Within r2SCAN+DMFT at 600 K with a fixed double counting, Mn3CoSi (P213, cubic) is found to have a magnetic-ion share of the DMFT DOS at the gap edge where that share is smaller (0 if gapless or if a wide band sets the gap) of 0.00 % and a DMFT average long-lived local moment per Mn atom of 2.30 Bohr magnetons.

Within r2SCAN+DMFT at 600 K, Th2S3-type Ti2O3 is found to have a magnetic-ion share of the DMFT DOS at the gap edge where that share is smaller (0 if gapless or if a wide band sets the gap) of 0.00 %.